Calculated properties

| compound | space group | case | method | remark | result |
|---|---|---|---|---|---|
| β-Ga2O3 | C2/m, No. 12 | (S_O–Li_i) defect complex | HSE06 | S_O–Li_i(+5) may not be converged; shallow levels aren't counted | max. stable charge state 5 e |
| wurtzite GaN | - | (F_N–Sn_Ga) defect complex | HSE06 | shallow levels aren't counted | max. stable charge state 3 e; lowest stable net charge 1 e |
| cubic In2O3 | - | (Hf_In–F_i) defect complex | HSE06 | Hf_In–F_i can rearrange into a lower defect; shallow levels aren't counted | max. stable charge state 1 e; lowest stable net charge 0 e |
| 3C-SiC | F-43m | C on Si's site next to N on C's site | HSE06 | shallow levels aren't counted | max. stable charge state 1 e; lowest stable net charge 0 e |
| ZnGaInO4 | P2/m, No. 10 | (Mg_Zn–Zn_Ga) defect complex, an ordered alloy | HSE06 | shallow levels aren't counted | max. stable charge state 0 e; lowest stable net charge -1 e |
| wurtzite ZnO | P63mc | Ag on Zn's site next to Si on Zn's site | HSE06 | shallow levels aren't counted | max. stable charge state 2 e; lowest stable net charge 1 e |
| diamond cubic Si | - | (P_Si–P_Si) defect complex | HSE06 | shallow levels aren't counted | max. stable charge state 2 e; lowest stable net charge 0 e |
| cubic Sc2O3 | Ia-3 | F on O's site next to a vacancy of O | HSE06 | shallow levels aren't counted | max. stable charge state 3 e; lowest stable net charge -3 e |
| rock-salt MgO | - | (Al_Mg–V_O) defect complex | HSE06 | shallow levels aren't counted | max. stable charge state 3 e; lowest stable net charge 1 e |
| c-BAs | - | (As_B–C_As) defect complex | HSE06 | As_B–C_As(+1) can rearrange into a lower defect; As_B–C_As can rearrange into a lower defect; shallow levels aren't counted | max. stable charge state 1 e |
| θ-Al2O3 | C2/m | F on O's site next to a vacancy of O | HSE06 | shallow levels aren't counted | max. stable charge state 3 e; lowest stable net charge -1 e |
| monoclinic HfO2 | P2_1/c, No. 14 | (S_O–V_Hf) defect complex | HSE06 | the host may rearrange around S_O–v_Hf(+4); S_O–v_Hf can rearrange into a lower defect; shallow levels aren't counted | max. stable charge state 4 e |
| α-quartz SiO2 | P3_221, No. 154 | (Ge_Si–Ge_Si) defect complex | HSE06 | shallow levels aren't counted | max. stable charge state 0 e |
| 2H-WSe2 | P6_3/mmc, No. 194 | (O_Se–H_i) defect complex | HSE06 | shallow levels aren't counted | max. stable charge state 1 e; lowest stable net charge -1 e |
| zinc-blende GaAs | F-43m | Te on As's site next to a vacancy of Ga | HSE06 | shallow levels aren't counted | max. stable charge state 0 e; lowest stable net charge -2 e |
| hexagonal BN | - | (B_N–C_N) defect complex | HSE06 | B_N–C_N(+3) may not be converged; shallow levels aren't counted | max. stable charge state 3 e |